Computed values

- In7P4Sb3 (space group #160): PBEsol formation energy from the elements -0.1 eV/atom
- Ru4Mo3 (space group I4/mmm): r2SCAN density of states N(E) averaged over approximately E_F ± 0.2 eV 1.181 states/eV per atom
- Mg4BC (space group #156): TM mean atomic volume 14 Å3/atom
- copper(I) hexafluoroantimonate (space group #225): SCAN+rVV10 mean atomic volume 16 Å3/atom
- Al4IrRh3 (space group #123), (110) in-plane biaxial strain of -1%: CHGNet 0.3.0 (machine-learned potential) mean atomic volume 14 Å3/atom
- C4H8N2O4 (space group #12), under +2.4% shear between [100] and [010]: HSE06+D3 calculated direct band gap 4.582 eV, energy relative to the unstrained structure 0.179 meV/atom, shear stress 0.277 GPa
- SnHf2GeO8 (space group #65): PBEsol reciprocal of the direction-averaged inverse hole effective mass 1.721 m_e, G_H 106.1 GPa, E_VRH 273.6 GPa, Poisson's ratio (Hill) 0.290, polycrystalline P-wave velocity 6.660 km s⁻¹
- Sc4AsSb2Bi (space group #10): PBEsol mean atomic volume 24 Å3/atom
- PtNi2Ti (space group #123), (001) in-plane biaxial strain of +1.5%: r2SCAN mean atomic volume 13 Å3/atom
- Pt8Rh (space group #139), +1.5% uniaxial deformation along [001], cell otherwise fixed: r2SCAN average nearest-neighbor distance ⟨d_NN⟩ 2.758 Å, shortest Pt–neighbor distance in the first coordination shell 2.753 Å, longest center-to-vertex distance in the Pt coordination polyhedron 2.820 Å
- ZrNiAuSi2 (space group I-4m2): r2SCAN formation energy from the elements -0.5 eV/atom
- MnK2S2 (space group #72): r2SCAN calculated band-gap energy 1.9 eV